FeTi2S2Se2(001) surface [C2/m, no. 12], film 5.2 angstroms in thickness by GGA-PBEsol (remark: doubtful) => average DOS within approximately ±0.2 eV of the Fermi level 0.678 states/eV per atom
CuPt-ordered GaAs0.5Sb0.5 by DFT-LDA (remark: doubtful) => average DOS within approximately ±0.2 eV of the Fermi level 0.028 states/eV per atom
VCoSi [Pnma], (010) surface, 5.3 Å film by r2SCAN meta-GGA => average DOS within approximately ±0.2 eV of the Fermi level 1.288 states/eV per atom
Fe2CoPt(010) surface [Immm, no. 71], film 4.3 angstroms in thickness by r2SCAN meta-GGA => average DOS within approximately ±0.2 eV of the Fermi level 0.753 states/eV per atom, degree of spin polarisation around EF -67.24 %, maximum atom-resolved spin moment 3.228 μ_B
MoGeSi(110) surface [I4mm, no. 107], film 6.8 angstroms in thickness by DFT-LDA => average DOS within approximately ±0.2 eV of the Fermi level 0.705 states/eV per atom
C16 Zr2Fe(101) surface, film 6.3 angstroms in thickness by GGA-PBEsol => average DOS within approximately ±0.2 eV of the Fermi level 1.389 states/eV per atom
rock-salt yttrium monoantimonide(001) surface [Fm-3m, no. 225], film 18.6 angstroms in thickness by r2SCAN meta-GGA => average DOS within approximately ±0.2 eV of the Fermi level 0.078 states/eV per atom
HfTaNbC3(010) surface [Imm2, no. 44], film 6.7 angstroms in thickness by GGA-PBE => average DOS within approximately ±0.2 eV of the Fermi level 0.217 states/eV per atom